Computed values

antipolar Pbca phase of HfO2 with La substituted on 6.25% of the cation sites and 1.56% of the O sites vacant for charge compensation, clamped to the polar phase's (111) plane at -3% biaxial strain, in its own lowest orientation, one quasi-random Hf30La2O63 cell; r2SCAN+rVV10; ECN of La 6.4; mean interatomic distance from La to its bonded neighbors 2.352 angstrom; ECN of Hf 6.7; mean interatomic distance from Hf to its bonded neighbors 2.110 angstrom; ECN of O 3.3; mean interatomic distance from O to its bonded neighbors 2.114 angstrom
lanthanum- and hydrogen-doped tetragonal Hf0.5Zr0.5O2 (space group P42/nmc) with La on 6.25% of the cation sites and H on 3.12% of the anion sites, stress-free, one quasi-random Hf15Zr15La2O62H2 cell; r2SCAN+rVV10; ECN of La 7.7; mean interatomic distance from La to its bonded neighbors 2.399 angstrom; ECN of Hf 6.3; mean interatomic distance from Hf to its bonded neighbors 2.126 angstrom; ECN of Zr 6.8; mean interatomic distance from Zr to its bonded neighbors 2.156 angstrom